Calculations on the (100) facet of SrPdZnSn$_2$ (space group #129) (4.5 Å film) with r²SCAN+D3(BJ) yield a calculated band gap of 0.0 eV.
Calculations on the (010) facet of Sr$_2$LuNbO$_6$ (space group #14) (11.6 Å film) with r²SCAN+D3(BJ) yield a calculated smallest direct gap of 3.326 eV.
With MACE-MPA-0 (machine-learned potential), we obtain for Au$_3$Ag$_2$In$_2$ (space group #12) (remark: without LO-TO splitting) a top optical phonon of 145 cm-1.
With DFT (PBEsol), we obtain for the (110) facet of L21 UNi$_2$In (4.5 Å film) a net moment of 0.6 μB/atom.
Calculations on a N-on-C substitution (site 3 of 6) in ordered Sn$_{1.5}$Si$_{2.5}$GeC$_3$ (space group #160) (5.56% N) with v2-sregTM (remark: doubtful: the cells may differ in a second way, such as a distortion that only some of them made, so their differences needn't come from the stated change) yield a density of states within about 0.4 eV of the Fermi level of 0.149 states/eV per atom.
With DFT-LDA, we obtain for the (100) facet of AlSnS$_2$ (space group #140) (11.7 Å film) (remark: doubtful) a work function of 4.3 eV.
With HSE06 hybrid DFT, we obtain for BeCd$_3$Te$_4$ (space group #121) a volume of 32 Å³/atom.
With DFT-LDA, we obtain for a neutral Ti vacancy (14-fold site) in pentatitanium trisilicide (space group #140) (32-atom cell, Si-rich) (remark: doubtful: it includes the strain energy of another functional's geometry) a defect formation energy of 2.0 eV.